DFT results

With r2SCAN+rVV10, we obtain for tetragonal GaSbO4 (gallium antimonate) [P-421m, tetragonal] a cell volume per atom of 10.7 A^3/atom.
Calculations on cubic LiBa2MoO6 (lithium barium molybdenum oxide) [Fm-3m, cubic] with r2SCAN+U yield an E_form of -2.48 eV atom⁻¹.
Calculations on cubic B6O13Zn4 [I-43m, cubic] with r2SCAN (on a learned potential's structures, which DFT didn't relax again where its forces were small, with any size correction from that potential's own relaxations) yield a zinc vacancy migration energy for three-dimensional diffusion of 1.43 eV.
With RPBE, we obtain for a (10-11) slab of hexagonal YPt2B (yttrium platinum boride) [P6222, hexagonal] an E_ads(C) from RPBE of 2.22 eV, an E_ads of CH3 (RPBE) of 0.24 eV and an E_ads(C) − E_ads(CH3) (RPBE) of 1.98 eV.
With RPBE, we obtain for a (101) slab of orthorhombic ThOsSi (thorium osmium silicide) [Pnma, orthorhombic] (remark: on (101), nearest to Os and Si) a dissociative chemisorption energy of N2 with fragments on neighbouring sites at the RPBE level of -0.47 eV.
With r²SCAN, we obtain for pyrochlore Y2Ge2O7 [Fd-3m] an ionisation energy of a hydrogen-like donor of 21.44 meV, a donor Bohr radius of 20.0 Å and a static relative permittivity εr screening a point charge of 16.7.
Calculations on orthorhombic Ra2BaZrO5 (radium barium zirconium oxide) [Ima2, orthorhombic] with r²SCAN yield a density of 7.09 g/cc, a signed distance to the hull of all other phases (positive above) of 120 meV per atom and a cohesive energy of 5.80 eV atom⁻¹.
With VASP (PBEsol with hybrid band edges), we obtain for Ga-doped Ge with a doping level of 10^19.84 cm⁻³ and a growth temperature of 820 °C (remark: in holes, at the solubility limit) a log10 of the maximum achievable doping in cm⁻³ of 20.60.
Calculations on Mg2BeCl6 [P-31m] with r2SCAN+rVV10 yield a total magnetic moment per atom of 0.00 μ_B/atom.
With r2SCAN+rVV10, we obtain for a (001) slab of tetragonal Sc2Rh3Bi intermetallic [P4/mmm, tetragonal] a workfunction of 4.08 eV.
Calculations on a (210) slab of cubic LiPt intermetallic [Pm-3m, cubic] with PBE yield a surface energy σ of 1.19 J/m^2.
With vdW-DF-cx, we obtain for trigonal IIrTe [P3m1, trigonal] a total magnetic moment per atom of 0.00 μ_B/atom.